Computed values

## cubic Al₃InN₄ (Pm3̄m, cubic)
r²SCAN results
bulk modulus B: 246 GPa

## trigonal CoPtNi₂Si₅ (112̄0) (P3m1, trigonal), thickness t = 3.7 Å
r2SCAN+rVV10 results
vacuum work function: 4.54 eV

## cubic TaRu₂In (110) (Fm3̄m, cubic), thickness t = 6.7 Å
GGA-PBEsol results
vacuum work function: 4.50 eV

## tetragonal CoPtNi₂Si₂ (P4mm, tetragonal)
SOGGA results
density of electronic states g(E) within roughly 0.4 eV on either side of the Fermi level: 0.678 states/eV per atom